Calculated properties

We ran PET-OMat-S (machine-learned potential) on a (112̄0)-oriented surface of InCuNi in P3m1 (film thickness 4.2 Å) and found that its surface energy γ is 0.99 J/m2.
We ran revPBE+D3 on the (11-20) surface of InGa2Sb3 in P3m1 (6.6 Å film) (remark: doubtful: it includes the strain energy of another functional's geometry) and found that its surface energy γ is 0.64 J/m2.
When a (110)-oriented surface of MgSrSe₂ in P4/mmm (film thickness 11.8 Å) is calculated with PBEsol, the surface energy γ is 0.24 J/m2.
When the (001) surface of rock-salt NbC in Fm-3m (11.2 Å film) is calculated with PET-MAD-S 1.6 (machine-learned potential), the surface energy γ is 1.45 J/m2. As measured, NbC (Fm-3m) has a mean surface energy of 2.35 J/m².
We ran LDA on the (0001) surface of Cu2Al3 in P-3m1 (15.0 Å film) (remark: doubtful: it includes the strain energy of another functional's geometry) and found that its surface energy γ is 1.40 J/m2.
When a (100)-oriented surface of IrRu in C2/m (film thickness 4.4 Å) is calculated with PET-MAD-S 1.6 (machine-learned potential), the surface energy γ is 2.44 J/m2.
When the (001) surface of RuSe2 in Pa-3 (11.9 Å film) is calculated with PET-MAD-S 1.6 (machine-learned potential), the surface energy γ is 1.06 J/m2.
We ran BLYP on the (110) surface of HfWCo in Fmmm (6.4 Å film) (remark: doubtful: it includes the strain energy of another functional's geometry) and found that its surface energy γ is 1.99 J/m2.
When a (101̄0)-oriented surface of GaInS₃ in R32 (film thickness 7.3 Å) is calculated with SevenNet-l3i5+D3(BJ) (machine-learned potential), the surface energy γ is 0.17 J/m2.
When a (001)-oriented surface of gamma-TaNO (film thickness 6.4 Å) is calculated with PET-MAD-S 1.6+D3(BJ) (machine-learned potential), the surface energy γ is 1.36 J/m2.
When a (101̄1)-oriented surface of hexagonal GST124 in R3̄m (film thickness 3.7 Å) is calculated with PBEsol (remark: doubtful: it includes the strain energy of another functional's geometry), the surface energy γ is 0.46 J/m2.
When the (110) surface of LiRhAl2 in Fm-3m (8.5 Å film) is calculated with PBEsol, the surface energy γ is 1.48 J/m2.
When a (100)-oriented surface of ordered In₀.₅Al₀.₅N in Pna2₁ (film thickness 14.3 Å) is calculated with PBEsol, the surface energy γ is 1.78 J/m2.
We ran revPBE on a (111)-oriented surface of Sn₂Au in Fm3̄m (film thickness 15.4 Å) (remark: doubtful: it includes the strain energy of another functional's geometry) and found that its surface energy γ is 0.35 J/m2.
We ran PBE on a (010)-oriented surface of VTa₂C₃ in Immm (film thickness 4.4 Å) (remark: doubtful: it includes the strain energy of another functional's geometry) and found that its surface energy γ is 1.66 J/m2.
We ran MS2 on a (111)-oriented surface of face-centered cubic barium metal (film thickness 7.1 Å) and found that its surface energy γ is 0.33 J/m2.
When a (100)-oriented surface of alpha-cristobalite-like carbon dioxide (film thickness 6.1 Å) is calculated with PBEsol (remark: doubtful: it includes the strain energy of another functional's geometry), the surface energy γ is -0.40 J/m2.
When a (100)-oriented surface of W₂Ti in Fmmm (film thickness 4.8 Å) is calculated with PBE, the surface energy γ is 3.02 J/m2.
When a (100)-oriented surface of MoNb in Cmmm (film thickness 6.5 Å) is calculated with WC (remark: doubtful: it includes the strain energy of another functional's geometry), the surface energy γ is 3.41 J/m2.
When a (112̄0)-oriented surface of NiTiSi₄ in R3̄m (film thickness 7.3 Å) is calculated with PET-OMat-S (machine-learned potential), the surface energy γ is 1.41 J/m2.
When the (100) surface of CaBe2Ge2 in P4/nmm (5.9 Å film) is calculated with rSCAN (remark: doubtful: it includes the strain energy of another functional's geometry), the surface energy γ is 0.97 J/m2.
When a (110)-oriented surface of Zn₂PdAu in Fm3̄m (film thickness 8.8 Å) is calculated with r²SCAN, the surface energy γ is 1.09 J/m2.
We ran PBEsol on the (0001) surface of LaAu3 in P63/mmc (9.4 Å film) and found that its surface energy γ is 1.12 J/m2.
We ran PET-OMAD-S (machine-learned potential) on a (112̄0)-oriented surface of ZnSnSeTe in R3m (film thickness 10.2 Å) and found that its surface energy γ is 0.26 J/m2.
We ran LDA on a (010)-oriented surface of Ga₂AlB₃N₆ in Cm (film thickness 4.3 Å) (remark: doubtful: it includes the strain energy of another functional's geometry) and found that its surface energy γ is 1.67 J/m2.
When the (10-10) surface of NiAs-type PtSn in P63/mmc (14.3 Å film) is calculated with PBE (remark: doubtful: it includes the strain energy of another functional's geometry), the surface energy γ is 0.91 J/m2.
We ran revPBE on a (010)-oriented surface of NiFeB₂ in Pmn2₁ (film thickness 10.2 Å) (remark: doubtful: it includes the strain energy of another functional's geometry) and found that its surface energy γ is 2.42 J/m2.
When a (100)-oriented surface of Hf₃CN₂ in C2/m (film thickness 9.7 Å) is calculated with r²SCAN (remark: doubtful: it includes the strain energy of another functional's geometry), the surface energy γ is 3.69 J/m2.
When a (100)-oriented surface of ordered Ta₀.₅Nb₀.₅C in C2/m (film thickness 11.0 Å) is calculated with PBEsol, the surface energy γ is 3.53 J/m2.
When a (001)-oriented surface of titania(B) in C2/m (film thickness 12.5 Å) is calculated with MACE-MPA-0+D3(BJ) (machine-learned potential), the surface energy γ is 0.65 J/m2. When TiO2 (rutile, P42/mnm) is measured, the mean surface energy is 2.2 J/m² (anhydrous surface).
We ran PBE on a (100)-oriented surface of ordered Hf₀.₅Zr₀.₅S₂ in I4̄m2 (film thickness 10.1 Å) and found that its surface energy γ is 0.23 J/m2.
When a (100)-oriented surface of AlGa₂SbAs₂ in I4̄m2 (film thickness 6.2 Å) is calculated with r²SCAN, the surface energy γ is 0.72 J/m2.